Calculated properties

* acetylacetone (enol) adsorbed on hydroxylated bixbyite Y2O3(111), with 3.1 bridging OH per nm², coverage 0.52 per nm², intact: r²SCAN+rVV10 (remark: not checked against measurements; at best metastable, as a reacted form is lower in r2SCAN+rVV10) adsorption energy (negative if bound) -1.61 eV
* cluster of 3 Ag atoms on the clean β-Si3N4(0001) surface, unreacted with the surface: rev-vdW-DF2 (remark: the same calculation in r2SCAN+rVV10 missed its lab check; the surface is metastable, as it has a lower form; the flat form isn't level) energy of the heaped or upright form less the flat-lying form 1.01 eV